First-principles data

## gaseous Al(Me-amd)(C2H5)2, Me-amd: N,N'-dimethylacetamidinate
PBE0-D3(BJ) results
dipole moment (magnitude): 3.61 D
HOMO eigenvalue: -6.23 eV
calculated ΔE_HOMO-LUMO: 5.81 eV
E_ZPE: 684.8 kJ mol⁻¹
standard molar entropy at 298 K: 538 J/(mol K)